AlCl adsorbed on Al-terminated Al3Ti(110) by detailed balance with unit sticking on r2SCAN+rVV10//rev-vdW-DF2 (remark: the same calculation in rev-vdW-DF2 missed its lab check on binding energies) → log10(k_des/s⁻¹) at 200 °C -10.5, log10(k_des/s⁻¹) at 300 °C -6.0, log10(k_des/s⁻¹) at 400 °C -2.8
adsorbed SiF2 on the Si-terminated (011) facet of PtSi (axes chosen so that b < a < c) by detailed balance with unit sticking on r2SCAN+rVV10//rev-vdW-DF2 (remark: the same calculation in rev-vdW-DF2 missed its lab check on binding energies) → log10(k_des/s⁻¹) at 200 °C -6.5, log10(k_des/s⁻¹) at 300 °C -2.4, log10(k_des/s⁻¹) at 400 °C 0.4
Al/Co-terminated CoAl(110) surface with adsorbed Al(CH3CH(CH2)CH3)2Cl by detailed balance with unit sticking on r2SCAN+rVV10//rev-vdW-DF2 (remark: the same calculation in rev-vdW-DF2 missed its lab check on binding energies; some starts fell apart, so it may be short-lived; the slab's lower magnetic state isn't used) → log10(k_des/s⁻¹) at 200 °C -5.9, log10(k_des/s⁻¹) at 300 °C -1.6, log10(k_des/s⁻¹) at 400 °C 1.4
CH3CH(CH3)CHC(CH3)CH3(ads) on Ru(0001) by detailed balance with unit sticking on rev-vdW-DF2 (remark: this method missed its lab check on binding energies) → log10(k_des/s⁻¹) at 200 °C 4.4, log10(k_des/s⁻¹) at 300 °C 6.9, log10(k_des/s⁻¹) at 400 °C 8.7
IrH(PF3)4 adsorbed on Si-terminated IrSi(011) (axes b < a < c) by detailed balance with unit sticking on r2SCAN+rVV10//rev-vdW-DF2 (remark: the same calculation in rev-vdW-DF2 missed its lab check on binding energies) → log10(k_des/s⁻¹) at 200 °C 6.5, log10(k_des/s⁻¹) at 300 °C 8.6, log10(k_des/s⁻¹) at 400 °C 10.1
adsorbed CO2 on the Mo–Si-terminated t-MoSi2(110) surface (t = tetragonal) by detailed balance with unit sticking on optB88-vdW//rev-vdW-DF2 (remark: the same calculation in rev-vdW-DF2 missed its lab check on binding energies) → log10(k_des/s⁻¹) at 200 °C 6.8, log10(k_des/s⁻¹) at 300 °C 8.6, log10(k_des/s⁻¹) at 400 °C 9.7
SiO(ads) on Ir(111) by detailed balance with unit sticking on rev-vdW-DF2 (remark: this method missed its lab check on binding energies) → log10(k_des/s⁻¹) at 200 °C -14.7, log10(k_des/s⁻¹) at 300 °C -9.4, log10(k_des/s⁻¹) at 400 °C -5.7
Al(CH3)ClI adspecies on the Al termination of Al3Ta(110) by detailed balance with unit sticking on optB88-vdW//rev-vdW-DF2 (remark: the same calculation in rev-vdW-DF2 missed its lab check on binding energies) → log10(k_des/s⁻¹) at 200 °C -3.8, log10(k_des/s⁻¹) at 300 °C -0.1, log10(k_des/s⁻¹) at 400 °C 2.5